- a-In–Ga–Zn–O with cation ratio In:Ga:Zn = 2:1:1, O atom (bonded to 3 In and 1 Ga; to 2 In, 1 Ga and 1 Zn without the defect; 2.79 Å from the defect) at an O vacancy holding two H (charge 0; as two H on metals; the missing O was bonded to 1 In, 1 Ga and 1 Zn; nearest metals Zn at 1.5 Å, Ga at 2.0 Å, In at 2.2 Å, Ga at 2.8 Å and Zn at 3.7 Å): r²SCAN (remark: such values missed their lab check; a learned potential made the glass) ¹⁷O quadrupolar coupling constant C_Q 4.97 MHz, asymmetry parameter of the nuclear quadrupole interaction 0.68